| crystal | system | functional | remark | ⁶⁹Ga isotropic hyperfine coupling constant [MHz] | ⁶⁹Ga hyperfine tensor eigenvalue closest to zero [MHz] | ⁶⁹Ga hyperfine coupling Ayy (intermediate-magnitude principal value) [MHz] | largest-magnitude principal component of the gallium-69 hyperfine interaction [MHz] |
|---|---|---|---|---|---|---|---|
| amorphous InGaZnO4 of low density (5.24 g/cm³) | Ga atom (neighbours O at 1.82, 1.82 and 1.87 Å; nearest metal Ga at 2.77 Å; 1.57 Å from the defect) with the most spin in its sphere at an O vacancy (charge +1; the missing O was bonded to 2 Ga and 1 Zn; nearest metals Ga at 1.6 Å, Ga at 1.8 Å, Zn at 2.0 Å, Zn at 3.1 Å and Ga at 3.7 Å) | LAK on r2SCAN geometries | not checked against measurements; a learned potential made the glass; the isotropic part lacks core polarization; this form is never the stable one in HSE06 | 867 | 798 | 803 | 999 |